Simulation summary

| compound | space group | case | functional | result | lab value |
|---|---|---|---|---|---|
| monoclinic LiGeI3 | #8 | - | HSE06 | calculated band gap 2.41 eV | - |
| orthorhombic mercury(II) bromide iodide | #59 | - | r²SCAN+D4 | net magnetization 0.00 Bohr magnetons per atom | - |
| orthorhombic mercury palladium fluoride (Hg2PdF4) | #71 | - | HSE06 | calculated band gap 2.91 eV | - |
| orthorhombic intermetallic CaYPd4Au2 | #25 | - | r2SCAN | heat of formation -0.72 eV atom⁻¹ | - |
| RbLuI3 | P63/mmc | - | r²SCAN+rVV10 | V/N 39.9 A^3/atom | - |
| rhombohedral lithium bifluoride | #166 | - | BSE on r²SCAN | Li K-edge XLD 9.1 Mb; energy of the first Li K-edge peak below the conduction band minimum (BSE) 1.2 eV | - |
| cubic intermetallic Cu2ZnAl | #225 | - | PBE | density 6.94 g/cm³; formation energy ΔEcp relative to the most competing phases 19 meV per atom; atomization energy per atom 3.05 eV atom⁻¹; electronic density of states at the Fermi level N(EF) 0.19 per eV per atom | - |
| cubic scandium ruthenium carbide (ScRu3C) | #221 | temperature: 1600 | PET-MAD, by classical dynamics at 300 K | linear CTE at 300 K (MD, universal potential) 8.4 ppm/°C | - |
| tetragonal Ru2LaGeSi | #107 | - | r2SCAN | minimum optical phonon frequency at q = 0 114 cm-1; highest zone-centre vibrational wavenumber excluding the longitudinal-optical (LO) shift 386 cm-1 | - |
| rhombohedral protactinium hydride (PaH2) | #166 | - | r2SCAN | heat of formation -0.30 eV atom⁻¹ | - |
| Mg2IrH3 | Fmm2 | - | r2SCAN | density 6.00 g/cm³; atomization energy per atom 3.27 eV atom⁻¹; electronic density of states at the Fermi level N(EF) 0.133 per eV per atom | - |
| orthorhombic La2NICl2 | #46 | temperature: 300 | Boltzmann equation in PET-MAD, on a structure that the potential relaxed and DFT didn't | coherence (tunnelling) conductivity normalised to total κL at 300 K (BTE, MLIP force constants) 21 %; four-phonon scattering fraction for heat-carrying phonons at 300 K (BTE, MLIP) 13 %; phonon mean free path at 50% cumulative lattice thermal conductivity at 300 K (BTE, machine-learning potential) 2.6 nm | - |
| La2Mg | P-3m1 | - | r2SCAN | density 5.23 g/cm³; atomization energy per atom 3.22 eV atom⁻¹; electronic density of states at the Fermi level N(EF) 0.812 per eV per atom | - |
| trigonal BiBrF2 | #164 | - | r²SCAN+rVV10 | heat of formation -1.96 eV atom⁻¹ | - |
| rhombohedral BST50 | #160 | - | r2SCAN | electronic contribution to the dielectric constant 5.38; minimum optical phonon frequency at q = 0 102 cm-1; wavenumber of the highest vibrational mode at the Brillouin zone center with TO–LO splitting 805 cm-1; wavenumber of the lowest infrared-active vibration 110 cm-1; static birefringence Δn(0) 2.99 | Ba0.5Sr0.5TiO3 (alloy, Pm-3m): electronic permittivity = 5.37 (298 K, square of refractive index, film deposited at 0% OMR, refractive index squared) |
| tetragonal titanium diantimonide | #140 | - | r2SCAN | intrinsic resistivity at 300 K 49.0 uOhm cm | - |
| rhombohedral MgB2N2 | #166 | - | r2SCAN | density 3.40 g/cm³; formation energy ΔEcp relative to the most competing phases 409 meV per atom; atomization energy per atom 5.43 eV atom⁻¹ | - |
| tetragonal strontium lead sulfide (SrPbS2) | #123 | - | r²SCAN, averaged at 300 K | mean hole effective mass mh* 0.18 mₑ | - |
| Li2B2O5 | C2 | - | r²SCAN+rVV10 | density 2.76 g/cm³; formation energy ΔEcp relative to the most competing phases 116 meV per atom; atomization energy per atom 5.55 eV atom⁻¹ | - |
| hexagonal intermetallic Y2In | #194 | - | r²SCAN, for the best-conducting or the mean polarisation | ħω_p of the lowest plasmon (most conductive polarisation or polarisation average) 12.77 eV | - |
| hexagonal radium copper phosphide (RaCuP) | #194 | - | r²SCAN+rVV10 | Vzz(Cu) 12.75 10²¹ V/m²; ηQ(Cu) 0.00; ⁶³Cu NQR frequency 33.91 MHz; quadrupolar coupling constant CQ of copper-63 67.82 MHz | - |
| Pd6Ga2C | Fm-3m | - | PBEsol | heat of formation -0.26 eV atom⁻¹ | - |
| orthorhombic intermetallic Cu2ZnGa | #62 | - | r2SCAN | net magnetization 0.00 Bohr magnetons per atom | - |
| hexagonal titanium beryllium carbide (TiBeC) | #187 | - | r2SCAN | minimum over directions of the r2SCAN phonon-limited resistivity ρ at 300 K 11.97 uOhm cm; r2SCAN electrical resistivity anisotropy ratio (max/min) 1.08; r2SCAN electron-phonon resistivity at 77 K in the Ziman approximation 0.47 uOhm cm; r2SCAN phonon-limited TCR at 300 K 0.51 % per K; τ_Drude(300 K) 86.7 fs; r2SCAN plasma frequency 2.11 eV | - |